With DFT-HSE06, we obtain for neutral antisite Cr on the Al sublattice (CrAl) in ZrCr2Al4 (space group I4/mmm, #139) (28-site supercell) a density of states within about 0.4 eV of the Fermi energy of 0.434 states/eV per atom. Calculations on In-site Ru (RuIn) in D019 Ni3In (site fraction 1/6) with DFT-r2SCAN yield a density of states within about 0.4 eV of the Fermi energy of 0.891 states/eV per atom, a DOS spin polarization near EF of -40.02 %, a M_tot per cell of 8.32 Bohr magnetons and a maximum local spin moment of 1.403 Bohr magnetons. With WC, we obtain for WAl5 (space group P6322, #182) a density of states within about 0.4 eV of the Fermi energy of 0.176 states/eV per atom. With optB88-vdW, we obtain for Ru2IrSi3 (space group P4/mmm) a density of states within about 0.4 eV of the Fermi energy of 0.537 states/eV per atom. Calculations on Pd-site Au (AuPd) (site 2 of 5) in CaPd12Sn3 (space group P4/mmm, #123) (8.33% Au substitution) with DFT-PBEsol yield a density of states within about 0.4 eV of the Fermi energy of 0.399 states/eV per atom. Calculations on Sc-site In (InSc) (site 1 of 2) in Sc6SnSe5 (space group C2/m, #12) (site fraction 1/24) with DFT-PBEsol yield a density of states within about 0.4 eV of the Fermi energy of 0.492 states/eV per atom. Calculations on Pd-site Au (AuPd) (site 2 of 3) in Hf4RhPd3 (space group Pm, #6) (site fraction 1/12) with DFT-r2SCAN yield a density of states within about 0.4 eV of the Fermi energy of 0.711 states/eV per atom. Calculations on Ce substituting for Hf in rock-salt HfN (space group Fm-3m) (1 in 16) with PBEsol+SOC yield a density of states within about 0.4 eV of the Fermi energy of 0.341 states/eV per atom. Calculations on TiNi2Al (space group Fm-3m, #225) with DFT-r2SCAN yield a density of states within about 0.4 eV of the Fermi energy of 0.735 states/eV per atom. With rev-vdW-DF2, we obtain for Pt substituting for Ru in Ru2Cl5I (space group Amm2) (1 in 8) a density of states within about 0.4 eV of the Fermi energy of 0.633 states/eV per atom. With HISS, we obtain for SrLa3Ti4O12 (space group Pmm2, #25) a density of states within about 0.4 eV of the Fermi energy of 0.290 states/eV per atom. Calculations on Ti-site Sc (ScTi) in TiMo4 (space group R-3m, #166) (site fraction 1/7) with DFT-HSE06 yield a density of states within about 0.4 eV of the Fermi energy of 0.472 states/eV per atom.